DFT results

## trigonal MgZn2O3 (P-3m1)
SevenNet-l3i5 (machine-learned potential) results
energy per atom referenced to the Imm2 structure: 61.37 meV atom⁻¹